compound & symmetry & case & theory & remark & result & measured \\
\hline
NiPd & R-3m, rhombohedral & (11-20) facet, 6.7 Å thick film & PBE & - & mean distance to the nearest neighbour 2.518 Å; distance between the film's outermost nuclei 5.420 Å; shortest distance between two atoms 2.404 Å & - \\
BiSbSeTe2 & R3m, rhombohedral & - & PET-OMat-S (machine-learned potential) & doubtful: it includes the strain energy of another functional's geometry & formation energy -0.2 eV per atom & - \\
Zr4Co4Bi3Sb & P-43m, cubic & - & LDA & - & theoretical band gap 1.0 eV & - \\
MgCdZn2O4 & P3m1, trigonal & substitutional Ni on the Zn site (Ni_Zn) (site 1 of 2), 1-in-8 replacement & AM05 & - & net spin moment of the cell 2.062 μB; largest spin moment on one atom 1.575 μB & - \\
MgLiSn & F-43m, cubic & (1 1 0) facet, 9.0 Å thick film & LDA & - & work function 3.7 eV & - \\
Ba2ZrTiO6 & Fm-3m, cubic & neutral Zr-site vacancy (V_Zr), 40-atom simulation cell, with respect to the elemental phases & PET-OMat-S (machine-learned potential) & - & formation energy 14.6 eV & - \\
MgCd2ZnTe4 & Cm, monoclinic & - & PBE & doubtful & mean electronic relative permittivity 8.054; long-wavelength refractive index (mean over directions) 2.838 & - \\
FeCr2O4 (iron(II) chromite) & Fd-3m, cubic & neutral Cr-site vacancy (V_Cr), 28 atoms per supercell & revPBE & - & density of states within about 0.4 eV of the Fermi level 0.238 states/eV per atom; spin polarisation near the Fermi level 99.99 %; net spin moment of the cell 2 μB; largest spin moment on one atom 3.644 μB & - \\
TiPtSe2Te2 & Cm, monoclinic & two-dimensional crystal, 2L & r2SCAN+D3(BJ) & doubtful & ionization energy 4.9 eV & - \\
K2PdCl6 & Fm-3m & - & PBE & - & lattice constant a 9.913 Å; density 2.709 g/cm³; mean distance to the nearest neighbour 2.603 Å; shortest distance between two atoms 2.344 Å & a = 9.76 Å (cubic) \\
InAlO3 & Cm, monoclinic & - & MACE-MPA-0+D3(BJ) (machine-learned potential) & - & volume 12 Å³ per atom & - \\
4H-tin(IV) sulfide & - & two-dimensional crystal, 3L & PBE+D3(BJ) & - & mean distance to the nearest neighbour 2.580 Å; height between the outermost atoms 14.67 Å; mean spacing of the layers 5.853 Å & - \\